Crystal & Symmetry & Case & Method & Remark & Result \\
\hline
hexagonal Hf$_4$ZnGaO$_2$ & P$\bar{6}$m2, #187 & - & SevenNet-0 (machine-learned potential) & without LO-TO splitting & maximum zone-center phonon frequency (no LO-TO splitting) 606 cm-1 \\
tetragonal LaAu$_2$Zn$_2$ & I4/mmm, #139 & uniaxial ε_[001] = +1.5%, ε$_⊥$ = 0 & DFT-HSE06 & - & mean density of states in a window of roughly ±0.2 eV centred on E$_F$ 0.490 states/eV per atom \\
rhombohedral TeSeO$_6$ & R$\bar{3}$, #148 & +2.4% [0001] uniaxial strain & DFT-r2SCAN & - & static k value 17.8 \\
Bi3GaP4 & Pm & - & DFT-r2SCAN & - & density ρ 5.834 g/cm3; average distance from each atom to its closest neighbor 2.546 angstrom; lattice parameter along the a axis 6.163 angstrom; b-axis lattice constant 4.010 angstrom; lattice parameter c 9.492 angstrom; lattice angle β of the conventional cell 95.35 deg \\
rhombohedral Li$_4$CdN$_2$ & R$\bar{3}$m, #166 & - & DFT-r2SCAN & - & calculated E$_g$^dir 1.727 eV \\
rhombohedral cesium hexafluoroosmate(V) (CsOsF$_6$) & R$\bar{3}$, #148 & -1.5% [1$\bar{1}$00] uniaxial strain & DFT-PBEsol & - & largest atomic spin magnetic moment 1.587 Bohr magnetons \\
monoclinic YInI$_4$ & C2/m, #12 & - & r2SCAN+rVV10 & - & harmonic average of the effective mass of holes over crystal directions 0.458 m₀ \\
rhombohedral MgTl$_2$S$_4$ & R$\bar{3}$m, #166 & at the lattice parameters of MgTl$_2$Se$_4$ & r2SCAN+D3(BJ) & - & lowest zone-centre optic mode frequency (negative when imaginary) 19.02 cm-1 \\